DFT results

crystal & space group & case & functional & remark & result & lab value \\
\hline
Ca3RuO5 & Pbcm & - & r2SCAN & - & cell volume per atom 13.5 Å³/atom & - \\
La11V12O36 & P1, #1 & - & r2SCAN+U & - & mass per unit volume 6.31 g/cc; energy relative to the most stable decomposition products 12 meV atom⁻¹ & - \\
Mg3Co2Ru & Fd-3m & double counting: fixed, bands: r2scan, kelvin: 600 & r2SCAN+DMFT at 600 K with a fixed double counting & - & magnetic-ion share of the DMFT DOS at the gap edge where that share is smaller (0 if gapless or if a wide band sets the gap) 0.00 % & - \\
MnInO2(BO3) & P2_1/c, #14 & - & r2SCAN+U & - & cell volume per atom 10.0 Å³/atom & - \\
FeMoCl6 & P-62m, #189 & - & derived from the RPA on the spins' coupling (on r2SCAN+U's orbitals) & - & RPA stabilisation of the most favourable antiparallel state with respect to the ferromagnet 137 meV per magnetic atom & - \\
CaAs2Se4 & P2_1/c, #14 & - & r2SCAN & - & layer exfoliation energy 11.1 meV Å⁻² & - \\
Y2WN4 & Fd-3m & - & r2SCAN & - & B0 186 GPa & - \\
Zr3O & R-3m, #166 & - & r2SCAN & - & magnetic moment 0.00 μ_B/atom & - \\
chromium(III) oxide (Cr2O3) & P6_322, #182 & - & r2SCAN+U & - & mass per unit volume 5.20 g/cc; energy relative to the most stable decomposition products 47 meV atom⁻¹ & Cr2O3 (R-3c): density 5.21 g/cm³ (specific gravity) \\
Ag2PdAl & P2_1, #4 & - & r2SCAN & - & magnetic moment 0.00 μ_B/atom & - \\
BaHf5Sn3 & P4/mmm, #123 & - & r2SCAN & - & cell volume per atom 25.4 Å³/atom & - \\
HfRu5Cu2 & Pbcm, #57 & - & r2SCAN & - & magnetic moment 0.00 μ_B/atom & - \\
scandium monosilicide (ScSi) & Cmcm, #63 & - & r2SCAN & - & E_f -0.65 eV atom⁻¹ & - \\
AuAlSi2 & C2/m, #12 & - & r2SCAN & - & E_f -0.17 eV atom⁻¹ & - \\
Na2GaMoO4 & R-3m, #166 & - & r2SCAN+U & - & mass per unit volume 5.26 g/cc; energy relative to the most stable decomposition products 25 meV atom⁻¹ & - \\
ScSbF6 & P2_1, #4 & - & r2SCAN+rVV10 & - & magnetic moment 0.00 μ_B/atom & - \\
Sc2TiSi3 & Cmcm, #63 & - & r2SCAN & - & magnetic moment 0.00 μ_B/atom & - \\
SrMn(CO3)2 & P21 & - & r2SCAN+U & - & energy relative to the most stable decomposition products 17 meV atom⁻¹ & - \\
K2CdO(O2) & Cc, #9 & (21-1) surface plane & r2SCAN+rVV10 & may be polar & surface energy per unit area 0.60 J/m^2 & - \\
Pd5Hg3Cd5S3 & Pmmm, #47 & - & r2SCAN+rVV10 & - & E_f -0.35 eV atom⁻¹ & - \\
Al2O2(CO3) & Pbam, #55 & - & r2SCAN+rVV10 & - & calculated minimum direct band gap 3.22 eV & - \\
BiAlO3 & P2_1, #4 & - & r2SCAN & - & magnetic moment 0.00 μ_B/atom & - \\
CaHfSe3 & Pnma & - & r2SCAN & - & cell volume per atom 24.8 Å³/atom & - \\
Mg2MnRuN4 & Imma, #74 & - & r2SCAN & - & cell volume per atom 9.5 Å³/atom & - \\